ScInO3 (0001) [#148], film thickness 14.2 Å; DFT (LDA); calculated band gap 3.0 eV